Simulation summary

We ran HSE06 on an oxygen dopant on a phosphorus site in zinc blende indium monophosphide in No. 216 (defect charge of -1) (remark: from a small supercell, whose images affect the defect strongly) and found that its on-site IFC of O (isotropic) is 4.3 eV/Å².
We ran r2SCAN on O on P's site in zinc-blende GaP in F-43m (charge +1) and found that its O self-force constant along the softest principal axis is 4.0 eV/Å², its on-site IFC of O (intermediate axis) is 10.0 eV/Å² and its on-site spring constant k_max of oxygen in the direction of greatest stiffness is 10.0 eV/Å².
When an oxygen dopant on a carbon site in 3C-carborundum (defect charge of +2) is calculated with HSE06, the on-site IFC of O (isotropic) is 9.0 eV/Å².
We ran r2SCAN on a substitutional oxygen dopant in alpha-germanium (q = -2, off-site relaxation to a geometry resembling O_i + neighboring vacancy) (remark: rough, as its electronic state depends on the k-points; rough, as an atom is too loosely held to be harmonic; sensitive to a small gap between the defect's levels) and found that its O self-force constant along the softest principal axis is 0.5 eV/Å², its on-site IFC of O (intermediate axis) is 3.1 eV/Å² and its on-site spring constant k_max of oxygen in the direction of greatest stiffness is 29.1 eV/Å².
We ran PBEsol on an oxygen dopant on a nitrogen site in wurtzite indium mononitride in No. 186 (defect charge of +1) (remark: the host's gap nearly or wholly closes in this functional) and found that its O self-force constant along the softest principal axis is 8.0 eV/Å², its on-site IFC of O (intermediate axis) is 8.2 eV/Å² and its on-site spring constant k_max of oxygen in the direction of greatest stiffness is 8.2 eV/Å².
We ran r2SCAN on c-diindium trioxide and found that its O self-force constant along the softest principal axis is 8.9 eV/Å², its on-site IFC of O (intermediate axis) is 9.8 eV/Å² and its on-site spring constant k_max of oxygen in the direction of greatest stiffness is 16.5 eV/Å².
We ran HSE06 on an oxygen dopant on a nitrogen site in β-trisilicon tetranitride (N position 2c on the triad axis, defect with net charge -1) (remark: its small supercell probably lowers the symmetry) and found that its O self-force constant along the softest principal axis is 7.4 eV/Å², its on-site IFC of O (intermediate axis) is 16.4 eV/Å² and its on-site spring constant k_max of oxygen in the direction of greatest stiffness is 49.0 eV/Å².
We ran HSE06 on wurtzite zinc monoxide in No. 186 and found that its O self-force constant along the softest principal axis is 12.5 eV/Å², its on-site IFC of O (intermediate axis) is 13.2 eV/Å² and its on-site spring constant k_max of oxygen in the direction of greatest stiffness is 13.2 eV/Å².
When bromellite (beryllium monoxide) is calculated with HSE06, the on-site IFC of O (isotropic) is 21.4 eV/Å².
When an oxygen dopant on an arsenic site in cubic aluminium arsenide (charge state +1, O relaxed off-center) is calculated with r2SCAN, the O self-force constant along the softest principal axis is 5.7 eV/Å², the on-site IFC of O (intermediate axis) is 10.5 eV/Å² and the on-site spring constant k_max of oxygen in the direction of greatest stiffness is 10.5 eV/Å².
When an interstitial oxygen atom in wurtzite gallium mononitride in No. 186 (uncharged) is calculated with PBEsol (remark: rough, as an atom is too loosely held to be harmonic), the O self-force constant along the softest principal axis is 2.0 eV/Å², the on-site IFC of O (intermediate axis) is 17.0 eV/Å² and the on-site spring constant k_max of oxygen in the direction of greatest stiffness is 39.2 eV/Å².
We ran HSE06 on an oxygen dopant on an antimony site in zinc blende aluminium antimonide (charge state -1, O relaxed off-center) and found that its O self-force constant along the softest principal axis is 4.3 eV/Å², its on-site IFC of O (intermediate axis) is 9.1 eV/Å² and its on-site spring constant k_max of oxygen in the direction of greatest stiffness is 14.0 eV/Å².
We ran HSE06 on O on Ge's site in zinc-blende GeSi in F-43m (ordered model, neutral, O relaxed off the site, like an interstitial beside a vacancy) (remark: from a small supercell, whose images affect the defect strongly) and found that its O self-force constant along the softest principal axis is 2.9 eV/Å², its on-site IFC of O (intermediate axis) is 5.4 eV/Å² and its on-site spring constant k_max of oxygen in the direction of greatest stiffness is 34.1 eV/Å².
When interstitial O in BN in F-43m (neutral) is calculated with PBEsol (remark: from a small supercell, whose images affect the defect strongly), the O self-force constant along the softest principal axis is 12.6 eV/Å², the on-site IFC of O (intermediate axis) is 43.2 eV/Å² and the on-site spring constant k_max of oxygen in the direction of greatest stiffness is 73.9 eV/Å².
When O on As's site in zinc-blende InAs in F-43m (charge +1) is calculated with HSE06, the O self-force constant along the softest principal axis is 3.0 eV/Å², the on-site IFC of O (intermediate axis) is 9.5 eV/Å² and the on-site spring constant k_max of oxygen in the direction of greatest stiffness is 9.5 eV/Å².